Computed values

HSE06 ΔSCF on r²SCAN+rVV10 geometries gives a surface Zn atom (bonded to 3 O, and to O of the adsorbate; 1.6 Å below the adsorbate-free surface's top heavy atom) beside intact adsorbed iPrOH on bare a-InGaZnO$_4$ (surface concentration Γ = 0.86 nm⁻²) (remark: its lab check passed, but had no case like this; one small patch, and a learned potential made the glass) a Zn 2p3/2 core-level shift with respect to the substrate line of 0.31 eV.